According to DFT-PBEsol, Zn2Al3 in Immm, no. 71 has an average DOS within approximately ±0.2 eV of the Fermi level of 0.361 states/eV per atom. According to DFT-r2SCAN, a (11-20)-oriented ordered In0.5Ga0.5Te surface in R-3m, no. 166 (8.5 Å thick) has an average DOS within approximately ±0.2 eV of the Fermi level of 0.351 states/eV per atom. At the BLYP level, a (100)-oriented YTiSi surface in P4/nmm, no. 129 (4.0 Å thick) shows an average DOS within approximately ±0.2 eV of the Fermi level of 0.868 states/eV per atom, a spin polarisation of the electronic states near the Fermi level of 9.27 % and a largest atomic spin magnetic moment of 0.860 Bohr magnetons. According to DFT-r2SCAN, the (101) surface of Cu2TlSe2 in I4/mmm (7.3 Å film) has an average DOS within approximately ±0.2 eV of the Fermi level of 0.367 states/eV per atom. At the revPBE level, a (110)-oriented B2 RuAl surface in Pm-3m, no. 221 (12.5 Å thick) shows an average DOS within approximately ±0.2 eV of the Fermi level of 0.891 states/eV per atom. At the BLYP level, a (001)-oriented orthorhombic PtSi surface in Pnma, no. 62 (5.9 Å thick) shows an average DOS within approximately ±0.2 eV of the Fermi level of 0.546 states/eV per atom. According to r²SCAN+SOC, a (010)-oriented W2MoGeSi5 surface in Cm, no. 8 (9.1 Å thick) has an average DOS within approximately ±0.2 eV of the Fermi level of 0.459 states/eV per atom. According to RPBE, CsCl-type RuSi in Pm-3m, no. 221 has an average DOS within approximately ±0.2 eV of the Fermi level of 0.116 states/eV per atom. At the DFT-PBE level, a (110)-oriented HfTi2N3 surface in I4/mmm, no. 139 (4.4 Å thick) shows an average DOS within approximately ±0.2 eV of the Fermi level of 0.499 states/eV per atom. At the DFT-PBEsol level, ordered W0.25Mo0.75 in R-3m, no. 166 shows an average DOS within approximately ±0.2 eV of the Fermi level of 0.584 states/eV per atom and a mean Fermi speed of 7.406 10⁵ m/s. According to revPBE, a (10-10) film of TiS (about 8 Å thick, with Te for the outermost S) has an average DOS within approximately ±0.2 eV of the Fermi level of 0.997 states/eV per atom, a spin polarisation of the electronic states near the Fermi level of 17.80 % and a largest atomic spin magnetic moment of 0.474 Bohr magnetons. At the DFT-PBE level, a (0001)-oriented Mo2P2O surface in R-3m, no. 166 (18.6 Å thick) shows an average DOS within approximately ±0.2 eV of the Fermi level of 0.757 states/eV per atom.